Calculated properties

Task: estimate the ωB97X-D3(BJ) result for gaseous InH(NEt2) (name: (diethylamido)hydridoindium).
Answer: In-H distance (center to ligand) 1.764 Å, In-N distance 2.037 Å and H-In-N angle 112 degrees